Calculated properties

With PBEsol, we obtain for RuV3O8 in Pmmm a crystallographic density D_x of 5.434 g/cm3, a ⟨d_NN⟩ of 1.892 angstrom, an a-axis length of 2.753 angstrom, a lattice parameter b of 6.480 angstrom, a c lattice constant of 6.541 angstrom and an average of the 6 shortest interatomic distances from the Ru site of 1.969 angstrom.